DFT results

formula; symmetry; system; functional; remark; result
ordered Mg₀.₅Zn₀.₅Se; P4̄m2, no. 115; Cr interstitial defect, ordered phase of the alloy; DD-RSH-CAM; -; "shortest Cr–Se bond length, q = +2 2.65 angstrom; shortest Cr–Se bond length, q = +1 2.55 angstrom"
In₂O₃ in the amorphous phase; -; "In atom (bonded to 5 O; to 6 O without the defect; 2.12 Å from the defect) at an O vacancy (charge 0; the missing O was bonded to 4 In; nearest metals In at 2.0 Å, In at 2.1 Å, In at 2.3 Å, In at 2.8 Å and In at 3.4 Å)"; LAK on r²SCAN geometries; "such values missed their lab check, which had only other elements; a learned potential made the glass; the structure isn't a minimum in HSE06; it may ionize in a larger cell"; ¹¹⁵In quadrupole coupling C_Q (eQV_zz/h) -98 MHz
alpha-quartz SiO₂(0001) bearing 9.7 geminal silanol groups per square nanometer; -; "Si atom (in SiH3; bonded to 3 H, and to O of the surface) of the adsorbed product of the step O-H* + SiH3(NiPr2) → O-SiH3* + HNiPr2, adsorption density 0.70 nm⁻²"; PBEsol ΔSCF on r²SCAN+rVV10 geometries; "not checked against measurements; the product may have lower forms"; shift in Si 2p3/2 binding energy from that of Si bonded to 3 H and N in SiH₃(NiPr₂) vapor 0.88 eV
indium(III) phosphide; F4̄3m, no. 216; PKA on the P sublattice, E_PKA = 17.2 eV, one run, T = 0 K, 144 atoms, CN = 4 (In), initial velocity ≈3° off [110] and 33° off the PKA→bonded neighbor vector, impact parameter b = 0.2 Å to P 4.2 Å ahead; r²SCAN molecular dynamics; -; "instantaneous KE of the primary recoil (t = 434.41 fs) 0.16 eV; instantaneous KE of the primary recoil (t = 653.37 fs) 0.30 eV; instantaneous KE of the primary recoil (t = 976.86 fs) 0.09 eV"
vapor-phase abstraction reaction of Ta(CH₃)₃Cl₂ with chlorine atoms producing Ta(CH₂)(CH₃)₂Cl₂ and HCl; -; -; ωB97M-V//ωB97X-D3(BJ); this method missed its lab check on transition metals' reaction enthalpies; "enthalpy of reaction at 298 K -24.3 kJ/mol; reaction Gibbs free energy (T = 100 °C, p = 1 bar) -38.8 kJ/mol; reaction Gibbs free energy (T = 200 °C, p = 1 bar) -42.9 kJ/mol; reaction Gibbs free energy (T = 300 °C, p = 1 bar) -47.0 kJ/mol; reaction Gibbs free energy (T = 400 °C, p = 1 bar) -51.2 kJ/mol"
the reaction MoH2(EtCp)* → MoH(EtCp)* + H* on Mo(110); -; -; harmonic transition-state theory on r²SCAN+rVV10//rev-vdW-DF2; "the same calculation in rev-vdW-DF2 missed its lab check on barriers; an adsorbate's ring lies on the surface, and has nearly left its metal"; lg(k_rev/s⁻¹) at 300 °C, site-normalised, unit coverages 9.0
C substituting for S in an isolated 2H-MoS₂ monolayer biaxially compressed by 2%; -; -; r²SCAN+rVV10 + SOC; such values missed their lab check; "(0/−1) thermodynamic transition level above the valence band edge 1.13 eV; (0/−1) thermodynamic transition level below the conduction band edge 0.79 eV; defect level ε(0/-1) with respect to the vacuum level -4.90 eV; (−1/−2) thermodynamic transition level above the valence band edge 2.51 eV; (−1/−2) thermodynamic transition level below the conduction band edge -0.58 eV; defect level ε(-1/-2) with respect to the vacuum level -3.52 eV"
the reaction SiO* → O* + Si* on Si-terminated Mo3Si(110) precovered with 17.7 Si per nm²; -; 1.35 nm² cell; r²SCAN+rVV10//rev-vdW-DF2; "the same calculation in rev-vdW-DF2 missed its lab check on clean surfaces' barriers; the surface itself rearranges; the barrier may be too high, as the path starts above the reactants' lowest state; the search may have missed a lower arrangement of the layer"; "E_a from the adsorbed reactant 0.97 eV; activation barrier for the back reaction starting from separately adsorbed products 1.28 eV"
Pt_3 supported on the 0.5 ML (2×1) phase of O chemisorbed in the threefold hollows of W(110); -; lowest-energy structure found, unreacted with the surface; DFT-PBEsol; "the same calculation in r2SCAN+rVV10 missed its lab check; rests on an intact structure that is metastable against reacting with the surface; the program warned about an electronic state"; E_b/n relative to isolated gas-phase atoms (positive = bound) 6.22 eV
amorphous In-Ga oxide (In:Ga = 3:1); -; "In atom (bonded to 6 O; 3.91 Å from the defect) at an O vacancy (charge 0; the missing O was bonded to 3 In and 1 Ga; nearest metals In at 1.5 Å, In at 2.4 Å, Ga at 2.5 Å, In at 2.6 Å and In at 2.8 Å)"; LAK on r²SCAN geometries; "such values missed their lab check, which had only other elements; a learned potential made the glass; it may ionize in a larger cell; includes a lasting rearrangement of the glass; the sign means little, as η is near 1"; ¹¹⁵In quadrupole coupling C_Q (eQV_zz/h) 163 MHz
ligand-exchange pathway from GeH₃CH₂CH₃ + Zn(C₂H₅)₂ to GeH₂(CH₂CH₃)₂ + ZnH(C₂H₅) in the gas phase; -; -; transition-state theory with Eckart tunneling on PW6B95-D3(BJ)//ωB97X-D3(BJ); not checked against measurements; "common logarithm of the high-pressure limiting rate coefficient in cm³ molecule⁻¹ s⁻¹ at 100 °C -34.8; common logarithm of the high-pressure limiting rate coefficient in cm³ molecule⁻¹ s⁻¹ at 200 °C -30.8; common logarithm of the high-pressure limiting rate coefficient in cm³ molecule⁻¹ s⁻¹ at 300 °C -28.2; common logarithm of the high-pressure limiting rate coefficient in cm³ molecule⁻¹ s⁻¹ at 400 °C -26.3"
SiCl₂/m-ZrO₂(1̄11) (clean surface); -; associative (non-dissociative) adsorption at 0.75 nm⁻²; HSE06-D3//r²SCAN+rVV10; not checked against measurements; adsorption energy (negative if bound) -3.27 eV
ordered Mg₀.₇₅Cd₀.₂₅Te; P4̄3m, no. 215; Fe incorporated on the Cd sublattice, ordered phase of the alloy; DFT-HSE06; this method missed its lab check on levels; "ZPL energy for electron capture by the +1 charge state 2.55 eV; lattice relaxation energy for electron capture by the +1 charge state 0.26 eV; average phonon energy for electron capture in charge state +1 28 meV; lower bound on the Huang–Rhys factor S for electron capture in charge state +1 9.4; classical energy barrier to non-radiative electron capture by the defect in charge state +1 4.96 eV; PL peak position for radiative electron capture by the +1 charge state 2.28 eV"
Hf₀.₇₅Zr₀.₂₅O₂ (Pca2₁) doped with Ti at 6.25% of the cation sublattice; -; fully relaxed Hf₂₃Zr₇Ti₂O₆₄ supercell, one special quasi-random structure; DFT (LDA); -; "orientationally averaged static dielectric constant, clamped cell 23.6; static dielectric constant along the long a axis at fixed strain 21.0; static relative permittivity ε_r along the b axis at constant strain 26.5; polar-axis (c) static dielectric constant, strain-clamped 23.4"
ordered In₀.₂₅Al₀.₇₅P; P4̄3m, no. 215; Ru incorporated on the Al sublattice, atomically ordered alloy, each species in equilibrium with its pure elemental phase; rev-vdW-DF2 with HSE06 band edges; not checked against measurements; "midgap formation energy 2.72 eV; lowest-formation-energy charge state at midgap 0.00 e"
LaAlO₃ glass; -; one N2 molecule; r²SCAN+rVV10; "not checked against measurements; a learned potential made the glass; in some cells a lower path may be missing, or the gas only turns or shifts at the saddle, or one of the path's saddles is unconfirmed, so the barrier may be too low, or what the saddle joins is unconfirmed, or the barrier is only a lower bound for its path, or counted from a lower form of the glass, or the top is approximate, as no saddle converged"; "median diffusion barrier over 5 cells (highest point on the lowest-barrier path through the glass, relative to the lowest-energy site) 2.29 eV; diffusion barrier including zero-point energy, from the lowest-energy site to the top of the easiest path through the glass (median over 5 cells) 2.29 eV"